First-principles data

ordered Hf$_{0.5}$Zr$_{0.5}$O$_2$ (space group Pc), N-Ti pair ($\mathrm{N_{O}}$–$\mathrm{Ti_{Hf}}$), polar orthorhombic phase, alternating Hf/Zr (001) layers, charge state +3, O site coordinated by 2 Hf (2.04–2.13 Å) and 1 Zr (2.17 Å)
functional: r2SCAN
remark: such values missed their lab check
initial-state O 1s BE shift vs. pristine bulk (one atom at 3.1 Å from the defect center, highest-valued of 3 distinct environments there): 0.70 eV
initial-state O 1s core-level binding-energy shift relative to the perfect crystal (single atom 3.2 Å from the defect center, lower value of the 2 inequivalent sites at that distance): 0.43 eV
initial-state O 1s core-level binding energy shift relative to the pristine crystal for an atom 3.2 Å from the defect center (higher value of 2 inequivalent site types at that distance): 0.57 eV
initial-state O 1s core-level binding energy shift relative to the pristine crystal for an atom 3.4 Å from the defect center: 0.48 eV
initial-state O 1s core-level binding-energy shift relative to the perfect crystal (single atom 3.5 Å from the defect center, lower value of the 2 inequivalent sites at that distance): 0.42 eV
initial-state O 1s core-level binding energy shift relative to the pristine crystal for an atom 3.5 Å from the defect center (higher value of 2 inequivalent site types at that distance): 0.66 eV

the reaction Hf(HCl)(NH2)CpCl* → Hf(NH2)CpCl* + HCl* on Hf/N-terminated HfN(100)
functional: harmonic transition-state theory on RPBE//rev-vdW-DF2
remark: a reactant or product has no intact minimum
log10 of the forward rate constant in s⁻¹ at 200 °C: 12.6
log10 of the forward rate constant in s⁻¹ at 300 °C: 12.6
log10 of the forward rate constant in s⁻¹ at 400 °C: 12.5

amorphous ternary oxide containing indium and gallium in a mole ratio of 1 to 5, O atom (bonded to 3 Ga; 3.22 Å from the defect) at an O vacancy holding two H (charge 0; as two H on metals; the missing O was bonded to 3 Ga; nearest metals Ga at 1.9 Å, Ga at 2.0 Å, Ga at 2.1 Å, Ga at 3.7 Å and Ga at 3.9 Å)
functional: HSE06 on r2SCAN geometries
remark: such values missed their lab check; a learned potential made the glass
electric quadrupole coupling constant C_Q of the O-17 nucleus: 6.99 MHz

amorphous ternary oxide containing gallium and zinc in a mole ratio of 5 to 1, O atom (bonded to 3 Ga; 3.44 Å from the defect) at interstitial H (charge -1; as a hydroxyl; nearest metals Ga at 2.4 Å, Zn at 2.5 Å, Zn at 2.5 Å, Ga at 2.6 Å and Ga at 2.7 Å)
functional: HSE06 on r2SCAN geometries
remark: such values missed their lab check; a learned potential made the glass; metals trap two of the electrons; includes a lasting rearrangement of the glass
electric quadrupole coupling constant C_Q of the O-17 nucleus: 5.22 MHz